First-principles data

wurtzite aluminum nitride, osmium dopant on an aluminum site (Os_Al), charge +2, spin 1/2, about Cs symmetry, nucleus: Os with 4 N at 1.87 to 2.01 Å, part of the defect and with the most spin by r2SCAN on HSE06 geometries (remark: transition-metal guests' couplings missed their lab check; the orbital term is left out, and may be large; the isotropic part lacks core polarization; in a test radical the isotropic part was over 25% off the all-electron value) → axial ¹⁸⁹Os hyperfine coupling b (A∥ = a + 2b) -61.3 MHz